Simulation summary

Zn(0001) on Si-ended Mo5Si3(110) (W5Si3 structure) by r2SCAN+rVV10 => separation work 1.79 J/m2, work of adhesion Wad (at most 2γ_metal) 1.15 J/m2, θc 0 degrees, metal–substrate distance 1.96 angstrom